| formula | space group | case | method | remark | surface energy [J/m2] | experimental value |
|---|---|---|---|---|---|---|
| TiMgO3 | C2/m | (001) slab, t_film = 6.4 Å | PBEsol | - | 0.57 | - |
| η-Sn4Au | Ccce | (001) slab, t_film = 13.1 Å | PBE | - | 0.45 | - |
| HfTiN | Cmmm | (010) surface, 7.5 Å film | PET-OMAD-S (machine-learned potential) | - | 2.43 | - |
| low quartz (SiO2) | - | (0001) slab, t_film = 5.5 Å | PBE | - | 2.16 | SiO2 (quartz, P3121): mean surface energy = 0.78 J/m² (powder) |
| PtIrO4 | P-42_1m | (100) slab, t_film = 9.1 Å | PBE | - | 1.38 | - |
| In2GaAlAs4 | Cm | (010) surface, 8.3 Å film | PBE | doubtful: it includes the strain energy of another functional's geometry | 0.53 | - |
| HfSi2 | Fddd | (100) slab, t_film = 5.0 Å | PBEsol | - | 2.07 | - |
| InAs | - | (110) slab, t_film = 8.6 Å | PBE | - | 0.47 | surface energy = 0.43 J/m² (single crystal, (110) face, indentation) |
| Al4AsSb3 | Cm | (010) slab, t_film = 6.4 Å | SevenNet-0 (machine-learned potential) | - | 0.44 | - |
| Ba2OS | R-3m | (11-20) slab, t_film = 4.1 Å | PET-OMat-S+D3(BJ) (machine-learned potential) | - | 0.49 | - |
| InSc2N3 | C2/m | (100) slab, t_film = 6.8 Å | PBE | doubtful: it includes the strain energy of another functional's geometry | 0.88 | - |
| CdMgTe2 | P3m1 | (11-20) slab, t_film = 9.1 Å | PBE+D3(BJ) | doubtful: it includes the strain energy of another functional's geometry | 0.39 | - |
| NaCl-type SnSe | - | (110) slab, t_film = 12.6 Å | SevenNet-l3i5 (machine-learned potential) | - | 0.19 | - |
| TiZrGe2Si2 | C2 | (100) slab, t_film = 6.6 Å | r²SCAN | - | 1.58 | - |
| B2 CoAl | Pm-3m | (110) surface, 8.1 Å film | PET-MAD-S 1.6 (machine-learned potential) | - | 2.43 | - |
| rock-salt NbC | Fm-3m | (001) surface, 13.5 Å film | PBEsol | doubtful: it includes the strain energy of another functional's geometry | 1.83 | NbC (Fm-3m): mean surface energy = 2.35 J/m² |
| Al6Co | Immm | (110) slab, t_film = 11.3 Å | PBE | - | 0.94 | - |
| rock-salt LiCl | Fm-3m | (001) surface, 15.4 Å film | LAK | doubtful: it includes the strain energy of another functional's geometry | 0.22 | - |
| MgCaF4 | Cmmm | (010) slab, t_film = 7.1 Å | PBEsol | doubtful: it includes the strain energy of another functional's geometry | 0.49 | - |
| Ag | - | (001) slab, t_film = 12.4 Å | SCC-DFTB (tight binding) | - | 1.20 | Ag (Fm-3m): mean surface energy = 1.13 J/m² (solid-vapor interface) |
| BiGa | P4/nmm | (001) slab, t_film = 4.7 Å | PBE | doubtful: it includes the strain energy of another functional's geometry | 0.15 | - |
| L10 PdPt | - | (110) slab, t_film = 13.6 Å | EAM (force field) | - | 2.01 | - |
| ZnMg2 | C2/c | (001) slab, t_film = 10.0 Å | PBE | - | 0.56 | - |
| NbTaLi2O6 | R-3 | (11-20) slab, t_film = 7.7 Å | r²SCAN | - | 1.30 | - |
| Ta2Se | P4/nmm | (100) surface, 8.4 Å film | RPBE | doubtful: it includes the strain energy of another functional's geometry | 1.82 | - |
| RuTiO4 | Cmmm | (010) slab, t_film = 13.2 Å | PET-OMat-S (machine-learned potential) | - | 0.49 | - |
| orthorhombic SnAg3 | - | (100) slab, t_film = 7.1 Å | r²SCAN | doubtful: it includes the strain energy of another functional's geometry | 0.67 | - |
| FePdSi4 | R-3m | (11-20) surface, 3.8 Å film | PBEsol | - | 1.56 | - |
| PtLi2Sb | F-43m | (110) slab, t_film = 4.5 Å | PBEsol | doubtful: it includes the strain energy of another functional's geometry | 0.76 | - |
| monoclinic Cu2GeS3 | - | (010) slab, t_film = 5.7 Å | PBE | - | 0.35 | - |
| NiLaSi | I4_1md | (110) slab, t_film = 5.9 Å | PBE | - | 1.14 | - |
| ZnCdTe2 | P3m1 | (11-20) slab, t_film = 9.0 Å | PBE | - | 0.15 | - |